Calculated properties

Formula, Space group, Case, Functional, Remark, Result
baddeleyite (ZrO2), -, Mg_Zr-Cl_O pair, PBE0, -, (2−/−) CTL above the VBM 5.59 eV
α-Al2O3, R-3c, Ca on Al's site next to Ca on Al's site, PBE0, -, "binding energy Eb (Ca_Al (q = 0) + Ca_Al (q = 0) ⇌ (Ca_Al-Ca_Al) (q = 0), positive if bound) 0.95 eV; binding energy Eb (Ca_Al (q = -1) + Ca_Al (q = 0) ⇌ (Ca_Al-Ca_Al) (q = -1), positive if bound) 0.43 eV; binding energy Eb (Ca_Al (q = -1) + Ca_Al (q = -1) ⇌ (Ca_Al-Ca_Al) (q = -2), positive if bound) -0.41 eV"
orthorhombic Na2PtSe2, No. 36, "As_Se, site 4a at 0 0.22 0.5", r2SCAN with HSE06 band edges, further charges may be stable, (−/0) CTL above the VBM 1.06 eV; (−/0) CTL below the CBM 0.77 eV
tetragonal BiOSe(112), No. 139, "Bi-terminated, with Se beneath, from the bulk band edges", DFT-r2SCAN, -, CBM depth below vacuum 4.0 eV
orthorhombic Sc3IrC4(001), No. 71, "Sc-terminated, with 2 C beneath", DFT-r2SCAN, -, work function Φ 2.0 eV
MgO, -, "Ti migration by the interstitial mechanism, rock-salt, charge +4", RPA+ on HSE06's orbitals, In r2SCAN another form that isn't compact lies up to 0.3 eV below the one that the barrier counts from; this method missed its lab check, E_mig for diffusion in three dimensions 2.56 eV
Pd0.746Pt0.254, No. 225, random-alloy phase, DFT-r2SCAN, -, mixing enthalpy -19.6 meV/atom; interaction parameter Ω -0.103 eV per shared site; net spin magnetization 0.41 μB/atom; theoretical density 14.24 g/cm3; relative excess volume V^E/V_Vegard -0.1 %
trigonal BaSb2O6(10-11), No. 162, "terminated by 2 O, with Sb beneath", DFT-r2SCAN, -, ESS − EV (filled surface states) 0.71 eV; average surface stress (fxx + fyy)/2 (positive in tension) 0.8 N/m